Formula & Space group & Theory & Mean atomic volume [Å3/atom] \\
\hline
Sc4Mg3Co & P4/mmm & r²SCAN & 21.5 \\
InGa3N4 & P-43m & HSE06 & 12.3 \\